Within DFT-r2SCAN, a (201)-oriented surface of CoN (cobalt mononitride) (No. 136) is found to have an E<sub>vac</sub> − E<sub>F</sub> of 4.82 eV.
Within DFT-HSE06, Cd<sub>3</sub>Al<sub>2</sub>Si<sub>3</sub>P<sub>8</sub> (No. 7) is found to have a calculated direct gap E<sub>g</sub>^dir of 2.33 eV and a calculated SOC-corrected band gap of 2.28 eV.